Computed values

r2SCAN+rVV10 run on a-SiO2 with 2.1 OSiMe3/nm² and 2.1 OH/nm², etch step (*O)3Si(OH) + H2O(g) → (*O)2Si(OH)2 + *OH (H2O breaking the Si-O back bond), scission of the 1.65 Å bond at the Si with starting Si-O bonds of 1.60, 1.61, 1.62 and 1.65 Å, in-plane cell area 1.45 nm² (remark: one patch of a glass that a learned potential made; one site of one small amorphous model) finished: product Si-O bond length (new bond) = 1.62 Å, product O-H bond length (new bond) = 0.98 Å